Calculated properties

Crystal & Space group & Case & Method & Remark & Result \\
\hline
TiRu2IrAl2 & Cmmm & - & BEEF-vdW & - & calculated electronic band gap 0.00 eV \\
La-Au compound La$_{2}$Au & Fm$\bar{3}$m & - & LDA & - & formation enthalpy -0.36 eV atom⁻¹ \\
cadmium indium selenide (CdIn$_{2}$Se$_{4}$) & I422 & - & BEEF-vdW & - & volume 28.7 Å³/atom \\
yttrium silver aluminum silicide (Y$_{3}$AgAl$_{3}$Si$_{2}$) & P$\bar{6}$2m & - & PBEsol & without LO-TO splitting & ω$_{max}$(Γ) 301 cm^-1 \\
Zr2InN & P63/mmc & +2% biaxial strain in the (11-20) plane, other dimensions held & PET-OMAD-S (machine-learned potential) & - & strain-induced change in total energy 11.77 meV per atom; avg. in-plane stress (+ = tension) 5.386 GPa \\
SrZrN2 & R-3m & - & PET-OMAD-S (machine-learned potential) & - & stiffness matrix element C44 106.6 GPa; Poisson's ratio (Hill) 0.200; polycrystalline P-wave velocity 7.122 km s⁻¹; aggregate shear-wave velocity V$_{S}$ 4.361 km s⁻¹; Debye temperature from elastic wave velocities 591.7 K \\
ScInS2 & P63/mmc & - & PBEsol & without LO-TO splitting & ω$_{max}$(Γ) 360 cm^-1 \\
Mn2GeSe4 & Cmmm & on the lattice of Mn2SnSe4 & PBEsol+DMFT & - & largest paramagnetic-state d-shell local moment at long times 4.423 μB; largest unscreened (instantaneous) d-shell local moment 4.473 μB \\
tantalum niobium nitride (Ta$_{2}$NbN$_{3}$) & Ima2 & - & revTPSS & doubtful: it includes the strain energy of another functional's geometry & formation enthalpy -1.15 eV atom⁻¹ \\
GaAlNAs & P222$_{1}$ & -2% equibiaxial strain in (010) & r2SCAN & - & strain-induced change in total energy 6.596 meV per atom; avg. in-plane stress (+ = tension) -3.307 GPa \\
AgSbSe3 & Cmcm & - & mBEEF & - & formation enthalpy 0.01 eV atom⁻¹ \\
gold vanadium selenide (Au$_{3}$VSe$_{4}$) & P$\bar{4}$3m & -0.75% equibiaxial strain in (110) & PBEsol & without LO-TO splitting & ω$_{max}$(Γ) 284 cm^-1 \\
Ti-Cr compound TiCr$_{2}$ & Fd$\bar{3}$m & [001]–[110] shear strain: +3.38% & r2SCAN & - & frequency of the lowest Γ-point optical mode (negative values denote imaginary frequencies) 233.6 cm^-1 \\
Zr-Cu-Ni-Ga compound Zr$_{3}$Cu$_{2}$NiGa$_{3}$ & P$\bar{6}$2m & - & PBEsol & - & frequency of the lowest Γ-point optical mode (negative values denote imaginary frequencies) 131.0 cm^-1; phonon-limited in-plane resistivity ρ$_{ab}$ at 300 K 77.98 uOhm cm; phonon-limited electrical resistivity ρ$_{c}$ at 300 K 36.98 uOhm cm; λ 0.266; conduction-electron mean free path at 300 K 4.810 nm \\
Ti$_{3}$Se$_{5}$Te & P3m1 & - & HSE06+D3(BJ) & doubtful: it includes the strain energy of another functional's geometry & formation enthalpy -1.19 eV atom⁻¹ \\
Al$_{2}$NP & P3m1 & +0.5% equibiaxial strain in (0001) & HSE06 & - & calculated direct gap E$_{g}$,dir 0.715 eV \\